AuBe2 (Fd-3m) by G₀W₀@r2SCAN -> G0W0 quasiparticle lifetime of electrons 2 eV above the Fermi level 21.3 fs, hot-electron inelastic mean free path at 2 eV calculated with G0W0 20.6 nm, hot-electron inelastic mean free path at 5 eV calculated with G0W0 4.9 nm, quasihole lifetime at 2 eV from one-shot GW 15.4 fs, inelastic scattering length of holes at 2 eV in the G0W0 approximation 11.8 nm
YSbTe(001) slab (Pnma, no. 62) by DFT-r2SCAN -> surface energy σ 0.63 J m-2